Computed values

At the GGA-PBE level, the indium gallium antimonide In<sub>2</sub>GaSb<sub>3</sub> in Imm2, no. 44 shows a heat of formation of -0.13 eV per atom.
According to revPBE, Cs2AgAlH6 in Fm-3m has a heat of formation of 0.03 eV per atom.
At the r²SCAN level, hafnium tetrachloride (HfCl<sub>4</sub>) in P2/c, no. 13 (remark: doubtful: it includes the strain energy of another functional's geometry) shows a heat of formation of -2.11 eV per atom. In experiments on it, the formation enthalpy is -991 kJ/mol.
According to GGA-PBE, the titanium iron silicide TiFe<sub>6</sub>Si<sub>6</sub> in P6/mmm, no. 191 has a heat of formation of -0.45 eV per atom.
According to r²SCAN, zinc germanium nitride (ZnGeN<sub>2</sub>) in Ima2, no. 46 (remark: doubtful) has a heat of formation of 0.10 eV per atom.
At the LDA level, the calcium strontium tin fluoride Ca<sub>2</sub>SrSnF<sub>8</sub> in P4mm, no. 99 (remark: doubtful: it includes the strain energy of another functional's geometry) shows a heat of formation of -3.51 eV per atom.
According to GGA-PBEsol, Ti3NbAl2C2 in P-6m2 (remark: doubtful: it includes the strain energy of another functional's geometry) has a heat of formation of -0.73 eV per atom.
At the GGA-PBE level, lanthanum tantalate (LaTaO<sub>4</sub>) in I-4m2, no. 119 shows a heat of formation of -3.15 eV per atom.
At the GGA-PBEsol level, manganese monosilicide (MnSi) in P6<sub>3</sub>/mmc, no. 194 (initial structure: wurtzite) shows a heat of formation of 0.31 eV per atom. When MnSi (P213) is measured, the formation enthalpy is -58.8 kJ/mol (298 K).
At the GGA-PBEsol level, the nickel lead phosphide NiPb<sub>3</sub>P<sub>4</sub> in I-42m, no. 121 shows a heat of formation of 0.12 eV per atom.
According to GGA-PBE, hexagonal Na3P in P63/mmc has a heat of formation of -0.35 eV per atom. As measured, it has a formation enthalpy of -32 kcal/mol (Na3As type).
At the GGA-PBEsol level, GeNiSi in F-43m, no. 216 shows a heat of formation of -0.30 eV per atom.
According to GGA-PBEsol, Co2AgPd2Si5 in P4mm has a heat of formation of -0.27 eV per atom.
According to SevenNet-0 (machine-learned potential), Ag2CoSn in Fm-3m has a heat of formation of 0.33 eV per atom.
At the GGA-PBE level, the indium gold antimonide InAuSb<sub>2</sub> in C2/m, no. 12 shows a heat of formation of -0.02 eV per atom.
According to PBEsol+D3, inverse spinel magnesium gallate in Imma, no. 74 (remark: doubtful: it includes the strain energy of another functional's geometry) has a heat of formation of -2.32 eV per atom.
At the PBE+D3(BJ) level, the aluminum indium nitride AlIn<sub>5</sub>N<sub>6</sub> in P-6m2, no. 187 shows a heat of formation of 0.25 eV per atom.
At the r²SCAN level, delafossite cuprous aluminate in R-3m, no. 166 shows a heat of formation of -2.29 eV per atom.
At the SevenNet-l3i5 (machine-learned potential) level, LiAgGa<sub>2</sub> intermetallic in Fm-3m, no. 225 shows a heat of formation of -0.17 eV per atom.
At the SevenNet-0 (machine-learned potential) level, YMnAs2 in P4/nmm shows a heat of formation of -0.83 eV per atom.
According to PET-MAD-S 1.6 (machine-learned potential), Li<sub>2</sub>Sr<sub>2</sub>PAs in Pmm2, no. 25 has a heat of formation of -1.09 eV per atom.
According to GGA-PBEsol, the barium ruthenium tantalum oxide Ba<sub>2</sub>RuTaO<sub>6</sub> in P4/mmm, no. 123 has a heat of formation of -2.54 eV per atom.
At the LDA level, Ta<sub>4</sub>Ge<sub>3</sub>C in P-43m, no. 215 shows a heat of formation of 0.75 eV per atom.
At the GGA-PBE level, Pb2TiSnO6 in P4/mmm shows a heat of formation of -1.79 eV per atom.
According to WC, ordered Hf<sub>0.6</sub>Zr<sub>0.4</sub>C in C2/m, no. 12 (remark: doubtful: it includes the strain energy of another functional's geometry) has a heat of formation of -1.04 eV per atom.
At the RPBE level, GeSc2TiO6 in R3 shows a heat of formation of -2.82 eV per atom.
At the r²SCAN level, the titanium chromium aluminum carbide TiCrAlC in P6<sub>3</sub>mc, no. 186 (remark: doubtful: it includes the strain energy of another functional's geometry) shows a heat of formation of -0.44 eV per atom.
According to r²SCAN, the vanadium tin platinum selenide VSnPtSe<sub>6</sub> in P3m1, no. 156 (remark: doubtful: it includes the strain energy of another functional's geometry) has a heat of formation of -0.53 eV per atom.
At the r²SCAN level, the calcium titanium ruthenium oxide Ca<sub>2</sub>TiRuO<sub>6</sub> in I4/m, no. 87 shows a heat of formation of -2.73 eV per atom.
At the GGA-PBE level, Pd3In3Sn2 in R3m shows a heat of formation of -0.24 eV per atom.
At the r2SCAN+rVV10 level, Sn<sub>6</sub>SSe<sub>5</sub> in C2/m, no. 12 (remark: doubtful: it includes the strain energy of another functional's geometry) shows a heat of formation of -0.45 eV per atom.
At the MACE-MPA-0 (machine-learned potential) level, Nb<sub>3</sub>MoS<sub>5</sub>Se<sub>3</sub> in Pm, no. 6 (remark: doubtful: it includes the strain energy of another functional's geometry) shows a heat of formation of -0.90 eV per atom.